Crystal, Symmetry, Method, Bulk modulus B [GPa]
Sr2Au, No. 225, PET-OMAD-S (machine-learned potential), 26
ordered HgSe0.2Te0.8, No. 160, Stillinger-Weber (force field), 44
ordered MgGa1.5Al0.5O4, No. 160, PET-OMAD-S (machine-learned potential), 174
FePtP, No. 129, HSE, 218
LaAg2Al2, I4/mmm, HSE, 77
CsMg4Bi3, P4/mmm, GGA-PBEsol, 22
RbCl2F, No. 123, PET-MAD-S 1.6 (machine-learned potential), 22
NbRh2, No. 63, SevenNet-0 (machine-learned potential), 201